Calculated properties

r²SCAN gives the point defect Ni$_{Mo}$ in Mo (space group Im-3m, #229) a Bader charge of Ni of -0.45 e, a magnetic moment of Ni of 0.0 μB, a relaxation volume of -4.3 Å³ and a shortest Ni-Mo distance of 2.73 Å.
HSE06 predicts that the point defect Nb$_{Si}$ in α-quartz SiO$_2$ (space group P3$_2$21, #154) (lowest-energy configuration for each charge state) (remark: not checked against measurements) has a transition level above valence band (+1/0) of 4.69 eV, a pressure coefficient of the transition level's height above the valence band (+1/0) of 25 meV/GPa and a pressure coefficient of the transition level's depth below the conduction band (+1/0) of 80 meV/GPa.
PBEsol ΔSCF on r2SCAN geometries predicts that Ga$_{Si}$–V$_{Si}$ in diamond cubic Si (space group Fd-3m, #227) (charge +1, atom: Ga with 3 Si at 2.37 Å, part of the defect) (remark: such values missed their lab check, which had only other elements; one k-point can split like atoms by about 0.3 eV) has a core-level Ga 2p binding-energy shift (relative to Ga on Si's site at charge -1) of 1.22 eV.
rev-vdW-DF2//r2SCAN+rVV10 predicts that the reaction OH(surface) + 1/2 F2(g) → F(surface) + 1/2 O2(g) + 1/2 H2(g) on amorphous HfO$_2$ after F-for-OH substitution at 0.8 nm⁻², from an initial OH coverage of 6.7 nm⁻² (lateral cell area of 1.20 nm²) (remark: not checked against measurements; one patch of a glass that a learned potential made) has a mean reaction energy (from zero up to this coverage) of -1.00 eV.
ωB97M-V/SMD//B3LYP-D4 gives H$_2$F$_3$⁻-mediated Si–O bond scission in the SiO$_2$ model cluster Si(OH)$_2$F-OSi(OH)$_3$ in water (extra explicit waters: 3, etchant: 1 M, mechanism: associative) (remark: this method missed its lab check) a gas-phase electronic part of the Gibbs energy barrier at 25 °C of 3.4 kJ/mol, a continuum solvation part of the Gibbs energy barrier at 25 °C of 18.5 kJ/mol, a zero-point part of the Gibbs energy barrier at 25 °C of 0.7 kJ/mol, a thermal enthalpy part of the Gibbs energy barrier at 25 °C of 0.2 kJ/mol and an entropic (-TΔS) part of the Gibbs energy barrier at 25 °C of -1.3 kJ/mol.
r2SCAN on r2SCAN+rVV10 geometries predicts that a Cl atom (in Cl2Si; bonded to Si; one of 2 alike) of reacted SiCl2 (inserted into a surface Ge-Si bond) on H-terminated Si$_{0.5}$Ge$_{0.5}$(100)-(2×1) (one H per dimer atom) (surface coverage 0.82 nm⁻²) (remark: one random arrangement of the alloy; other products may be lower) has a Bader charge of Cl (ground state) of -0.75 e, a Bader charge of Cl (with the core hole, counting its charge) of -0.02 e and an adsorbate's gain of Bader electrons with the core hole (which overstates the charge transfer) of 0.61.
optB88-vdW//rev-vdW-DF2 gives adsorbed CH$_3$C(CH)NC on Co/Si-terminated CoSi(100) (remark: the same calculation in rev-vdW-DF2 missed its lab check) a formation energy (against CH4(g), NH3(g) and H2(g)) of 4.62 eV.
r2SCAN+rVV10//rev-vdW-DF2 predicts that dissociation of adsorbed SiHBr$_2$ into SiHBr* and Br* on Si-terminated C54 TiSi$_2$(111) (remark: not checked against measurements) has a reaction energy (each species adsorbed separately) of -0.21 eV.
B2GP-PLYP-D3(BJ)//ωB97X-D3(BJ) gives gaseous Ta(OH)3 (name: trihydroxotantalum) (remark: not checked against measurements; spin-contaminated; the ion is at best metastable) an adiabatic electron affinity of -0.10 eV and an anion vertical detachment energy of 0.64 eV.
r2SCAN+rVV10//rev-vdW-DF2 gives the reaction CH3CH(CH2)NCHCNC(CH2)CH2* + O* → CH3CH(CH)NCHCNC(CH2)CH2* + OH* on Ni(111) (remark: not checked against measurements; its magnetic state may differ from rev-vdW-DF2's) a reaction energy (each species adsorbed separately) of -0.09 eV.
r2SCAN+rVV10//rev-vdW-DF2 gives the decomposition HCO* → CH* + O* over Al-terminated γ-TiAl(110) (remark: the same calculation in rev-vdW-DF2 missed its lab check; the slab's lower magnetic state isn't used) an activation barrier from the adsorbed reactant of 0.27 eV.
rev-vdW-DF2//r2SCAN+rVV10 gives the reaction CuCl* + PF3(g) → CuCl(PF3)* at the added Cu atom (originally bonded to 3 Cu) on Cu(111) with an adatom (1.37 nm² cell) (remark: not checked against measurements) a reaction energy of the ligand's uptake of -0.87 eV.
r2SCAN+rVV10 gives SiH2(NEt2)2 adsorbed on bare α-Al2O3(0001) (intact molecule, surface coverage 0.73 nm^-2) (remark: not checked against measurements; partly dissociated, with a bond stretched by over 18%) an adsorption energy (negative if bound) of -3.35 eV.
r²SCAN predicts that an In atom (with a share of the trapped electrons; neighbours O at 2.18, 2.23, 2.25 and 2.60 Å; nearest metal In at 3.07 Å; 1.58 Å from the defect) at an O vacancy holding one H (charge -1; as H on metal; the missing O was bonded to 2 In and 1 Zn; nearest metals In at 1.6 Å, In at 1.8 Å, Zn at 2.3 Å, In at 3.2 Å and In at 3.3 Å) in amorphous In-Zn-O with In:Zn = 1:1 (remark: not checked against measurements; a learned potential made the glass; the structure isn't a minimum in HSE06; it may ionize in a larger cell; metals trap two of the electrons, and in HSE06 such forms are almost never as stable as charge +1; without the cell's charged background, about 0.2 eV higher per unit of positive charge; with the core hole its sign may differ) has an initial-state In 1s binding-energy shift (relative to its element's mean in the defect-free film) of 0.32 eV and an initial-state In 1s binding-energy shift (relative to the same atom without the defect) of 0.30 eV.
r²SCAN predicts that an In atom (neighbours O at 2.04 and 2.05 Å; nearest metal Zn at 3.19 Å; 2.96 Å from the defect) with the most spin in its sphere at an O vacancy holding one H (charge 0; as H on metal; the missing O was bonded to 2 In and 1 Ga; nearest metals Ga at 1.8 Å, In at 2.0 Å, In at 3.0 Å, Zn at 3.1 Å and In at 3.8 Å) in InGaZnO$_4$ in a low-density amorphous state at 4.75 g/cm³ (remark: not checked against measurements; a learned potential made the glass; this method's Ga and In couplings were 30 to 70% too small in two measured radicals; the isotropic part lacks core polarization; this form is never the stable one in HSE06) has an isotropic ¹¹⁵In hyperfine coupling of 6465 MHz, a principal ¹¹⁵In hyperfine value (smallest in size) of 6347 MHz, a principal ¹¹⁵In hyperfine value (middle in size) of 6368 MHz and a principal ¹¹⁵In hyperfine value (largest in size) of 6678 MHz.
CCSD(T)//ωB97X-D3(BJ) predicts that the gas-phase dissociative electron attachment e⁻ + Si(vinyl)F → SiF + C2H3⁻ (remark: not checked against measurements) has a thermochemical threshold energy at 0 K of 2.99 eV.